Calculated properties

hydroxylated α-cristobalite SiO2(101) (single silanols, 4.9 OH/nm²), F atom (in ClF2; bonded to Cl; F-Cl 1.77 Å) of reacted ClF3 (split into ClF2HO (with OH from the slab, with no bond to the surface) and F (on Si)), coverage 0.61 per nm² by HSE06 ΔSCF on r2SCAN+rVV10 geometries (remark: not checked against measurements; other products may be lower) -> F 1s BE shift (ref. average of the inequivalent Cl-bonded F atoms in ClF3 gas) -3.48 eV